DFT-HSE06 gives Al$_2$CaC$_2$ in P$\bar{3}$m1 a calculated band gap of 1.60 eV.

DFT-PBEsol predicts that SnScAgO$_4$ in I$\bar{4}$ has a calculated band gap of 1.19 eV.

HSEsol predicts that LaNi3Zn2 in P6/mmm has a calculated band gap of 0.00 eV.

GW (G0W0@HSE06) gives AlB3N4 in P-4m2 (+3% uniaxial strain along [110]) a calculated band gap of 5.01 eV.